DFT results

Crystal & Case & Theory & Remark & Result \\
\hline
oxygen vacancy (V_O) in the vicinity of the Al2O3/Ge(001) interface & 0.6 Å into the amorphous Al2O3 from interface 2, the lower (001) face of Ge against Al2O3, at a site bonded to 1 Al + 2 Ge & TASK & one site in one model; one charge is only metastable; includes a wider rearrangement of the stack; not converged with the cell's size; the same calculation in HSE06 missed its lab check & thermodynamic transition level ε(0/-2) relative to the Ge valence band maximum 0.82 eV \\
V_O–2H complex near the GeO2/Ge(001) interface & 0.4 Å into the amorphous GeO2 from interface 1 & DFT-HSE06 & one site in one model; one charge is only metastable; this method missed its lab check & thermodynamic transition level ε(+2/0) relative to the Ge valence band maximum -0.05 eV; thermodynamic transition level ε(+1/0) relative to the Ge valence band maximum -0.55 eV \\
interstitial H near the Ge(001)/SiO2 interface & 7.2 Å into the Ge from interface 2, bonded to 2 Ge at charge +1, bonded to 1 Ge at charge -1 & DFT-r2SCAN & one site in one model; the same calculation in HSE06 missed its lab check & thermodynamic transition level ε(+1/-1) relative to the Ge valence band maximum 0.19 eV \\
an O vacancy with added 2 F near the interface of HfO2 on Ge(001) & 0.4 Å into the amorphous HfO2 from interface 1, the upper (001) face of Ge against HfO2 & TASK & one site in one model; a metastable level in HSE06; includes a wider rearrangement of the stack; the same calculation in HSE06 missed its lab check & thermodynamic transition level ε(-1/-2) relative to the Ge valence band maximum 0.63 eV \\